{"formula": "monoclinic BiSn6In6Cu8Sb3", "sg": "Pm", "xc": "DFT (PBEsol)", "cell volume per atom [Å^3/atom]": 21.7}
{"formula": "orthorhombic In3As2P", "sg": "Cmc2_1", "xc": "r²SCAN+D3(BJ)", "remark": "doubtful: it includes the strain energy of another functional's geometry", "energy relative to the composition-weighted average of InP and InAs in their P63mc forms [meV/atom]": 1.773}
{"formula": "trigonal Mo4W2Nb3", "sg": "P-3m1", "xc": "HSEsol", "DOS within ~0.4 eV of E_F [states/eV per atom]": 0.415}
{"formula": "tetragonal Ag3AsS4(100)", "sg": "I-42m", "case": "14.1 Å film", "xc": "DFT (PBEsol)", "E_vac − E_CBM [eV]": 5.16}
{"formula": "MgZrPd", "sg": "P31m", "case": "neutral Mg vacancy, 27-atom cell, from the pure elements", "xc": "r²SCAN+SOC", "remark": "doubtful: it includes the strain energy of another functional's geometry", "formation energy E_f [eV]": 0.26}
{"formula": "hexagonal ZrO", "sg": "P-62m", "case": "Pt substituting for Zr (3-fold site), 5.56% Pt", "xc": "r²SCAN+SOC", "DOS within ~0.4 eV of E_F [states/eV per atom]": 0.163}
{"formula": "trigonal GaIn2N3(10-10)", "sg": "P-3m1", "case": "11.1 Å film", "xc": "DFT (r2SCAN)", "computed energy band gap [eV]": 0.00}
{"formula": "orthorhombic Cu2PtY3CdMg2", "sg": "Amm2", "xc": "DFT (r2SCAN)", "formation energy from the elements [eV/atom]": -0.49}